DFT results

Compound; Case; Functional; Remark; Bond distance R_O–O [angstrom]; Highest harmonic LVM wavenumber of the defect in a rigid host [cm⁻¹]; Mean QTAIM charge of those O atoms [e]
(O2)_i in a-GaZnO (Ga:Zn = 2:1); charge -1, as a superoxide ion, with O bonded to Zn at 2.01 Å, Ga at 2.16 Å, and O bonded to no metal; r2SCAN; a learned potential made the glass; 1.345; 1088; -0.41
an interstitial O2 molecule in amorphous In-Ga-Zn oxide (In:Ga:Zn = 5:1:3); charge -1, as a superoxide ion, with O bonded to Zn at 2.09 Å, Zn at 2.16 Å, and O bonded to In at 2.47 Å; r2SCAN; a learned potential made the glass; 1.333; 1132; -0.42